Computed values

Q: What does GGA-PBEsol give for Ni9GaGe2 [P-3m1]?
A: The magnetization M is 0.05 μB per atom.

Q: What does WC give for Cs3KPt2H4 [P-4m2] (remark: without LO-TO splitting)?
A: The top zone-centre optical mode is 2019 cm⁻¹.